Computed values

| compound | symmetry | system | functional | remark | equilibrium activation energy Q for diffusion via Ni vacancies in the Ni-rich limit, measured from its lowest-energy site [eV] | Si-rich equilibrium activation enthalpy of diffusion via V_Ni, with its most stable site as the zero of energy [eV] |
|---|---|---|---|---|---|---|
| dinickel silicide | Pnma | Mg solute, chemical potentials bounded by the elemental phases or spontaneous vacancy formation, competing compounds not considered | optB86b-vdW on r²SCAN geometries | the same calculation in r2SCAN missed its lab check | 4.14 | 1.57 |